Simulation summary

At the rSCAN level, orthorhombic ordered Cd₀.₇₅Zn₀.₂₅Te₀.₅S₀.₅ (Pmm2) (remark: doubtful: it includes the strain energy of another functional's geometry) shows an energy of mixing from Cd3ZnS4 and Cd3ZnTe4 in the Pmm2 structure of 41.86 meV/atom.